Calculated properties

## Pca2_1 HfO2:La with 6.25% La on the cation sublattice and 1.56% compensating plus 3.12% uncompensated V_O on the O sublattice, stress-free, one quasi-random Hf30La2O61 cell
hybrid DFT (HSE06) results
remark: not checked against measurements
Hill average of the bulk modulus, K_H: 196 GPa
G_H: 102 GPa

## Ta,N-codoped polar orthorhombic Hf0.5Zr0.5O2 (Pca2₁) with Ta on 6.25% of cation sites and N on 3.12% of anion sites, stress-free, one quasi-random Hf15Zr15Ta2O62N2 cell
r2SCAN+rVV10 results
remark: not checked against measurements
Hill average of the bulk modulus, K_H: 222 GPa
G_H: 116 GPa

## polar orthorhombic (space group No. 29) HfO2 co-substituted with Al (6.25% of cation sites) and Si (3.12% of cation sites) plus compensating O-site vacancies (1.56% of O sites), stress-free, one quasi-random Hf29Al2SiO63 cell
DFT (LDA) results
remark: not checked against measurements; uncertain, as one strain is very soft
Hill average of the bulk modulus, K_H: 219 GPa
G_H: 82 GPa

## polar Pca2₁ ZrO2 containing Tb on 6.25% of cation sites together with compensating O-site vacancies on 1.56% of O sites, stress-free, one quasi-random Zr30Tb2O63 cell
hybrid DFT (HSE06) results
remark: not checked against measurements
Hill average of the bulk modulus, K_H: 208 GPa
G_H: 98 GPa

## polar Pca2₁ Hf0.75Zr0.25O2 containing Ga on 6.25% of cation sites together with compensating O-site vacancies on 1.56% of O sites, stress-free, one quasi-random Hf23Zr7Ga2O63 cell
DFT (r2SCAN) results
remark: not checked against measurements
Hill average of the bulk modulus, K_H: 198 GPa
G_H: 97 GPa

## monoclinic (P21/c) HfO2 with Eu on 6.25% of the cation sites and compensating vacancies on 1.56% of the O sites, stress-free, one quasi-random Hf30Eu2O63 cell
r2SCAN+rVV10 results
remark: not checked against measurements
Hill average of the bulk modulus, K_H: 196 GPa
G_H: 95 GPa

## tetragonal ZrO2:Si (P42/nmc, Si at 18.8% of cations), stress-free, one quasi-random Zr26Si6O64 cell
r2SCAN+rVV10 results
remark: not checked against measurements; the tetragonal cell is distorted, and is tetragonal only on average
Hill average of the bulk modulus, K_H: 179 GPa
G_H: 65 GPa

## polar orthorhombic (Pca21) Hf0.5Zr0.5O2 with La on 12.5% of the cation sites, Ge on 6.25% of the cation sites and compensating vacancies on 3.12% of the O sites, stress-free, one quasi-random Hf13Zr13La4Ge2O62 cell
DFT (LDA) results
remark: not checked against measurements; the polar phase is strongly distorted
Hill average of the bulk modulus, K_H: 189 GPa
G_H: 71 GPa